First-principles data

activated complex through which TiH₂F₂ and SiH₄ exchange ligands in the gas phase to form TiH₃F and SiH₃F, singlet PES / ωB97X-D3(BJ) / distance between the Si and F atoms of the bond being made 1.84 angstrom / BO_Mayer(Si–F) of the forming bond 0.56
encounter complex for gas-phase conversion of SiH₃F and BH₃ into SiH₄ and BH₂F by ligand exchange, calculated as a singlet / ωB97X-D3(BJ) / distance between the Si and F atoms whose bond is broken in the reaction 1.61 angstrom / Mayer bond order of the Si–F bond broken in the reaction 1.08 / distance between the B and H atoms whose bond is broken in the reaction 1.28 angstrom / Mayer bond order of the B–H bond broken in the reaction 0.48 / Si–H distance (bond formed in the reaction) 1.65 angstrom / Mayer bond order of the Si–H bond formed in the reaction 0.47